optB88-vdW//rev-vdW-DF2 predicts that Co(CO)3(NO) adsorbed on (100)-oriented, Co/Si-terminated CoSi after prior adsorption of 6.8 Cl atoms per nm² (1.17 nm² cell) (remark: a rough estimate, and no saddle; the path's top lies elsewhere) has a barrier to passage of the molecule through the surface layer, measured from the gas phase of 0.73 eV. RPBE//rev-vdW-DF2 gives a SiH3Cl adsorbate on Si-terminated TaSi2(10-12) bearing 6.5 I atoms nm⁻² (1.53 nm² cell) (remark: a rough estimate, and no saddle; the path's top lies elsewhere) a barrier to passage of the molecule through the surface layer, measured from the gas phase of 2.62 eV. RPBE//rev-vdW-DF2 gives Si2H6 adsorbed on Ni/Si-terminated NiSi(111) precovered with 1.9 dmap per nm² (1.54 nm² cell, dmap: 1-dimethylamino-2-propoxide) (remark: the layer has a lower arrangement that the search missed; a rough estimate, and no saddle) a barrier to passage of the molecule through the surface layer, measured from the gas phase of 1.82 eV. RPBE//rev-vdW-DF2 gives SiH2Cl2 coadsorbed with a pre-existing CH3CH(CH3)O adlayer (4.4 per nm²) on Si-terminated C54-TiSi2(111) (1.36 nm² cell) (remark: the search may have missed a lower arrangement of the layer; a rough estimate, and no saddle) a barrier to passage of the molecule through the surface layer, measured from the gas phase of 2.77 eV.